DFT results

| Crystal | Space group | Method | Result |
|---|---|---|---|
| CrMn2AlC | P4/mmm | DFT (r2SCAN) | orbital-resolved DOS at EF for Cr 3d (eV⁻¹ per Cr atom) 0.86; orbital-resolved DOS at EF for Mn 3d (eV⁻¹ per Mn atom) 0.41; orbital-resolved DOS at EF for Al 3p (eV⁻¹ per Al atom) 0.14; orbital-resolved DOS at EF for C 2p (eV⁻¹ per C atom) 0.081 |
| AuGaS₂ | R3̄m, No. 166 | DFT (r2SCAN) | enthalpy of formation -0.49 eV/atom |
| Sc3Au5 | P-62m | DFT (r2SCAN) | mean atoms-in-molecules (AIM) basin volume for Sc 10.7 Å3; mean atoms-in-molecules (AIM) basin volume for Au 24.3 Å3 |
| AgSn₃Se₆ | R3, No. 146 | r2SCAN+rVV10 | colour parameter L* 68; CIE a* -3; b* coordinate in CIELAB colour space 0.00; chroma C* 3 |
| Ti₄Pd₄Zn | I4/mmm, No. 139 | DFT (r2SCAN) | imaginary part of the interband dielectric function at 3 eV 19; imaginary part of the interband dielectric function at 5 eV 9.0 |
| Mg2Ir2Zn | P4/mbm | DFT (r2SCAN) | d(log moment)/d(log volume) 2.18; incompressibility K 120 GPa |
| ZnInBi | F-43m | r2SCAN+rVV10 | bulk modulus B0 51 GPa |
| MoO(SO4) | P-1 | r2SCAN+U | electron effective mass mn* (density of states) 6.8 m_e; effective conduction band density of states (300 K) 4.5e+20 cm^-3; splitting between the lowest CB and the next like-spin CB 0.00 eV; effective mass of a hole (m*h) 0.67 m_e; valence-band density-of-states effective mass 4.8 m_e; hole effective density of states (Nv) at 300 K 2.6e+20 cm^-3 |
| BaPdBi | P6₃/mmc, No. 194 | r2SCAN+rVV10 | number of electrons in occupied 6p states per Bi atom 4.1; occupied Bi 6p band centre relative to EF -1.84 eV |
| AgCo₂Br₆ | C2/c, No. 15 | r2SCAN+U+rVV10 | ΔE_hull 65 meV per atom; D_calc 4.70 g/cm3 |
| CaCr₂HfO₆ | R3, No. 146 | r2SCAN+U | bulk modulus B0 177 GPa |
| BaPd₂Sn₅ | Immm, No. 71 | DFT (r2SCAN) | unscreened Drude plasma energy 4.66 eV; smallest principal value of unscreened ħω_p 3.42 eV; lowest plasmon energy ħω_pl 11.73 eV; −Re(ε)/Im(ε) at a wavelength of 633 nm 0.58; solar absorptance at zero transmittance 32 %; visible light transmission (VLT) through a 10 nm film 24 % |